DFT results

formula & space group & case & functional & result \\
\hline
CoPd2Ni & P3m1 & - & r²SCAN & density of states within about 0.2 eV of the Fermi energy 1.085 states/eV per atom; avg. Fermi velocity vF 3.048 10⁵ m/s; spin polarisation near the Fermi level -71.51 %; maximum spin magnetic moment on a single atom 2.092 μ_B \\
Pd5Hg & P3m1 & +0.5% biaxial strain in the (11-20) plane & GGA-PBE & out-of-plane strain normal to (11-20) -0.661 % \\
TbAl4 & Imma, #74 & -1% biaxial strain in the (001) plane & GGA-PBEsol & density of states within about 0.2 eV of the Fermi energy 1.604 states/eV per atom; spin polarisation near the Fermi level -82.63 %; maximum spin magnetic moment on a single atom 5.904 μ_B; strain-induced change in total energy 1.784 meV per atom; average in-plane stress (tensile positive) -1.577 GPa \\
Al3PSb2 & I-4m2, #119 & - & GGA-PBEsol & volume 25.9 Å³/atom \\